At the r2SCAN+rVV10 level, potassium cerium palladium sulfide (K₂CePd₃S₆) [Fmmm, No. 69] shows a distance between the nearest palladium and sulfur atoms of 2.34 Å, a distance between the nearest cerium and sulfur atoms of 2.74 Å and a distance between the nearest potassium and sulfur atoms of 3.17 Å.
At the r2SCAN level, BaSn(PO₄)₂ [P-3, No. 147] shows a distance between the nearest phosphorus and oxygen atoms of 1.51 Å, a distance between the nearest tin and oxygen atoms of 2.03 Å and a distance between the nearest barium and oxygen atoms of 2.91 Å.